DFT-HSE06 run on sinoite (disilicon dinitride oxide), hydrogen atom occupying an oxygen lattice site, on 1 of 12 sublattice sites finished: lattice constant a = 8.942 Å, lattice constant b = 5.512 Å, lattice constant c = 4.860 Å, mean distance from the doped site to its 2 nearest neighbours = 1.716 Å, change in volume per atom = 0.745 %
PET-MAD-S 1.6 (machine-learned potential) run on CuGe2Hg2Na3S8 (C2, monoclinic) finished: formation energy = -0.67 eV per atom